DFT results

[EAM (force field)] Ti3CuAl2 (P3m1) (remark: without LO-TO splitting): maximum zone-center phonon frequency (no LO-TO splitting) = 279 cm⁻¹